DFT results

Ge/Sn co-doped tetragonal ZrO2 (P42/nmc) with 3.12% Ge and 3.12% Sn on the cation sites, σ = 0, single SQS configuration, Zr30GeSnO64; hybrid DFT (HSE06) (remark: not checked against measurements); mean high-frequency relative permittivity 4.69
ruthenium silicide RuSi (Pm-3m), under uniaxial compression along [111], all other stress components relaxed; RPBE; compressive true stress σ_true at 0.8% compressive strain 1.46 GPa; compressive true stress σ_true at 2% compressive strain 3.97 GPa; compressive true stress σ_true at 4% compressive strain 10.0 GPa; compressive true stress σ_true at 6% compressive strain 18.9 GPa; compressive true stress σ_true at 8% compressive strain 31.1 GPa; compressive true stress σ_true at 10% compressive strain 46.8 GPa
Si(110):H (1 H per top Si), etch step (*Si)(*SiH)2Si• + SF4(g) → (*Si)(*SiH)2SiF + SF3(g) (the dangling bond taking F from SF4), 1.25 nm² surface cell; RPBE//r²SCAN+rVV10 (remark: not checked against measurements); energy of adsorption before reaction (negative = favourable) 0.24 eV; E(adsorbed products) − E(separated reactants) -1.66 eV
gallium zinc oxide (amorphous, 1 Ga per 1 Zn), O atom (bonded to 2 Ga and 1 Zn at 1.83 to 1.94 Å), pristine, quenched model 5; LAK on r²SCAN geometries (remark: such values missed their lab check; a learned potential made the glass); nuclear quadrupole coupling constant C_Q of ¹⁷O 4.88 MHz
clean InAs (110), reaction Sn (adatom) + In (top layer) → Sn (top layer) + In (adatom) (incorporation of an adatom), 1.57 nm² surface cell; RPBE//r²SCAN+rVV10 (remark: not checked against measurements); incorporation energy (negative if favorable) -0.63 eV
titanium nitride TiN (Fm-3m), osmium diffusing by the vacancy mechanism, occupying the Ti lattice site, associated with a missing Ti atom; DFT (r2SCAN); Q_B(Os, TS) from Bader charge analysis 1.02 e; Os magnetic moment at the saddle point 0 Bohr magnetons; transition-state relaxation volume 4.3 Å^3; closest Os-N contact in the saddle-point configuration 2.08 angstrom; closest Os-Ti contact in the saddle-point configuration 2.45 angstrom
HfSiO4 (I41/amd), pair made of a boron-for-silicon substitution and an yttrium-for-hafnium substitution, charge 0, atom: Y with 8 O at 2.18 to 2.64 Å, part of the defect; r²SCAN ΔSCF (remark: such values missed their lab check, which had only other elements); Y 3d binding energy minus that of yttrium substituting for hafnium in charge state -1 0.79 eV; initial-state component of the Y 3d XPS chemical shift, referenced to yttrium substituting for hafnium in the -1 charge state 0.85 eV; final-state relaxation contribution to the Y 3d BE shift (reference: Y on the Hf sublattice at charge -1) -0.06 eV
the aqueous cleavage of the Si-N bond of Si(NHSiH3)(NH2)2-NHSiH3 (a cluster model of silicon nitride) by two HF, 3 further explicit waters, etchant at 1 mol/L, its parts already together, associative path; ωB97M-V/SMD//B3LYP-D4 (remark: this method missed its lab check; the change with temperature is unreliable; probably overstates the barrier, as another protonated group would leave first; ωB97M-V's Si-N barriers are far below those from measured etch rates); Gibbs energy of activation at 80 °C taken as the largest increase from the reactants or any preceding minimum 46.2 kJ/mol; log₁₀(k_TST/s⁻¹) per bond (80 °C, [preassociated etchant] = 1 M) 6.0
Al_Zr near the a-ZrO2/a-Al2O3 interface, 4.7 Å into the amorphous ZrO2 from interface 1, at a site bonded to 6 O, Fermi level at the VBM of amorphous ZrO2, against fcc Al and hcp Zr; HISS (remark: one site in one model; a hybrid's energy for a metal is a doubtful reference; not checked against measurements); defect formation energy in charge state 0 4.82 eV; defect formation energy in charge state -1 6.08 eV
Zn_5 on Ru(0001)-(2×2)-O (0.25 ML, hcp sites), lowest-energy geometry found, no chemical reaction with the support; r²SCAN+rVV10 (remark: this method missed its lab check; a larger cell may hold a lower, longer shape; rests on an intact structure that is metastable against reacting with the surface; the slab's magnetism may be an artefact); island binding energy per atom with respect to well-separated adatoms (> 0 if bound) 0.25 eV; energy required to detach a single atom from the cluster onto the bare surface as an isolated adatom 0.36 eV; energy per atom relative to the bulk metal -0.05 eV; per-atom atomization energy of the supported cluster, to free atoms and the bare surface 1.74 eV; reaction energy for dissociation into adsorbed fragments of 3 and 2 atoms 0.43 eV
theta-Al2O3 (C2/m), N on O's site, on the O site with 3 Al neighbours at a mean 1.79 Å, net spin 1 μB at charge 0 and 0 μB at charge -1, in a metastable form at charge -1; HISS (remark: such values missed their lab check); structural relaxation energy of the q = 0 state from the atomic positions of the q = -1 state 1.38 eV; electron–phonon coupling strength (Huang–Rhys factor) in charge state 0, from the geometry of charge state -1 19; energy of the effective phonon mode at charge 0, 1D configuration coordinate for the 0/-1 transition 67 meV; structural relaxation energy of the q = -1 state from the atomic positions of the q = 0 state 1.41 eV; electron–phonon coupling strength (Huang–Rhys factor) in charge state -1, from the geometry of charge state 0 18; energy of the effective phonon mode at charge -1, 1D configuration coordinate for the 0/-1 transition 71 meV
the reaction AlH3F* → AlH2F* + H* on Al/Ru-terminated RuAl(110); RPBE//rev-vdW-DF2 (remark: the barrier may be too low, as DFT didn't follow the whole path); forward barrier E_a,fwd, referenced to the adsorbed reactant 0.08 eV
TiC(001)/P4mm-PbZr0.5Ti0.5O3(001)/TiC(001) capacitor under short-circuit boundary conditions, 17 cation planes thick, ending in (Zr,Ti)O2, ordered alloy, rock-salt TiC strained to fit the film, abrupt single-domain model; r²SCAN+rVV10 (remark: not checked against measurements); mean out-of-plane polar cation–anion off-centring in the bulk material 0.42 angstrom
indium zinc oxide (amorphous, 1 In per 2 Zn), O atom (of a hydroxyl; neighbours In at 2.17 Å (which has 5 O), In at 2.33 Å (6 O), In at 2.34 Å (5 O); H at 0.970 Å; 0.97 Å from the defect) at interstitial H (charge +1; as a hydroxyl; nearest metals In at 2.5 Å, In at 2.5 Å, In at 2.6 Å, In at 2.7 Å and In at 3.5 Å); r²SCAN ΔSCF (remark: a learned potential made the glass; includes a lasting rearrangement of the glass; without the cell's charged background, about 0.2 eV higher per unit of positive charge); O 1s binding energy relative to the average for oxygen in the defect-free film 1.79 eV
the aqueous oxidation of the Ge-H bond of Ge(SiH3)3-H (a cluster model of SiGe) by H2O2 with NH3, 3 further explicit waters, etchant at 1 mol/L, its parts already together, one-step oxidation; ωB97M-V/SMD//B3LYP-D4 (remark: this method missed its lab check; probably too high, as this functional overestimates saddles with a long O-O bond); free-energy barrier relative to infinitely separated reactants, Ge-O forms, H-O forms, Ge-H breaks, O-O breaks, H transfer, 25 °C 152.2 kJ/mol
(100) slab in vacuum with 8 cation layers cleaved from bulk rock-salt GaN (space group Fm-3m), 2×2 supercell, 2 H2O adsorbed on each surface per 36 Å² cell; r²SCAN+rVV10 (remark: not checked against measurements; it may have no barrier to the lower form; sensitive to the arrangement of H; only metastable; the k-mesh can miss a band edge); VBM depth below the mean vacuum level of the two faces 1.58 eV; EA (average of both surfaces) 0.89 eV; calculated energy band gap (counting any surface states) 0.69 eV
indium phosphide InP, gold-for-indium substitution, charge +1, spin 3/2, about Td symmetry, nucleus: In with 4 P at 2.56 to 2.57 Å, 8.33 Å from the atom with the most spin, mean of 12 alike; PBEsol on HSE06 geometries (remark: the ground state is unsure; a mean over unlike nuclei or directions; not a gapped ground state in this method; the isotropic part lacks core polarization); Fermi contact hyperfine parameter a of ¹¹⁵In 0.32 MHz; ¹¹⁵In anisotropic HF coupling A_aniso (A∥ = A_iso + 2A_aniso) 0.64 MHz
the reaction Ni(tmeda)Cl2* → NiCl2* + tmeda* on Al/Ni-terminated NiAl(110) precovered with 6.1 Cl per nm², 1.64 nm² cell, tmeda: tetramethylethylenediamine; RPBE//rev-vdW-DF2 (remark: the barrier may be too high, as the path starts above the reactants' lowest state; the search may have missed a lower arrangement of the layer; the path may rise further; any barrier to entering the layer is left out; only an estimate, as no saddle converged; may be bound too weakly, as this method favours another spin); transition-state level on the energy profile, with the gas-phase reactant as zero 1.43 eV
indium gallium oxide (amorphous, 1 In per 1 Ga), O atom (bonded to 1 In and 2 Ga; 3.39 Å from the defect) at an O vacancy (charge +2; the missing O was bonded to 2 In and 1 Ga; nearest metals In at 2.3 Å, In at 2.4 Å, Ga at 3.3 Å, In at 3.4 Å and In at 3.6 Å); LAK on r²SCAN geometries (remark: such values missed their lab check; a learned potential made the glass); nuclear quadrupole coupling constant C_Q of ¹⁷O 5.93 MHz
amorphous GaF3 (a-GaF3), ligand transfer F* + SiHCl(CH3)2 → Cl* + SiHF(CH3)2, which hands Cl to a top Ga atom (originally bonded to 5 F), 1.39 nm² surface cell; rev-vdW-DF2//r²SCAN+rVV10 (remark: r2SCAN+rVV10 missed its lab check on barriers; one site of one small amorphous model); E(TS) − E(adsorbed state) 0.25 eV; E_TS − E_separated reactants -0.28 eV; reverse barrier height referenced to the adsorbed products 0.89 eV
wurtzite ZnO (P63mc), N on O's site next to interstitial H, net spin 1 μB at charge +1 and 0 μB at charge 0, in a metastable form at charge +1; hybrid DFT (HSE06); configuration-coordinate difference ΔQ between the q = +1 and q = 0 equilibrium geometries 3.57 amu^½ Å; max. atomic displacement, +1/0 0.36 angstrom
gallium zinc oxide (amorphous, 1 Ga per 5 Zn), Ga atom (bonded to 4 O; 3.19 Å from the defect) at an O vacancy (charge 0; the missing O was bonded to 1 Ga and 3 Zn; nearest metals Ga at 1.6 Å, Zn at 1.7 Å, Zn at 2.6 Å, Zn at 2.8 Å and Ga at 3.2 Å); DFT (r2SCAN) (remark: such values missed their lab check; a learned potential made the glass); C_Q(⁷¹Ga) 21.0 MHz; EFG asymmetry parameter η 0.41
4H-SiC, pair made of a silicon vacancy and oxygen in an interstitial position, Si(h) site, total magnetization 1 μ_B (q = +1) and 0 μ_B (q = 0); DFT (r2SCAN) (remark: the same atoms are lower as another defect; the spin is unsure; may be a broken-symmetry spin state); configuration-coordinate difference ΔQ between the q = +1 and q = 0 equilibrium geometries 2.44 amu^½ Å; max. atomic displacement, +1/0 0.39 angstrom
all-amorphous HfO2-on-In2O3 stack, Hf atom (bonded to 5 O at 2.03 to 2.37 Å and 1 N at 2.12 Å; bonded to the added N; 0.5 Å into the amorphous HfO2 from the interface) at an O vacancy with added N (charge -1; at the interface) in a stack; hybrid DFT (HSE06) (remark: one small model of the interface); ground-state IAO charge of Hf 1.58 e